Computed values

a-InGaZnO4 at a low density of 4.75 g/cm³, O atom (bonded to 2 In and 1 Ga; 3.41 Å from the defect) at an O vacancy (charge +2; the missing O was bonded to 2 In and 1 Ga; nearest metals Ga at 2.0 Å, In at 2.4 Å, Zn at 2.8 Å, Ga at 2.8 Å and In at 2.8 Å); r²SCAN (remark: not checked against measurements; a learned potential made the glass; includes a lasting rearrangement of the glass; without the cell's charged background, about 0.2 eV higher per unit of positive charge; with the core hole its sign may differ); O 1s binding energy shift without final-state effects, relative to the O average in the defect-free film -0.20 eV; initial-state ΔBE(O 1s) vs. the same atom without the defect 0.28 eV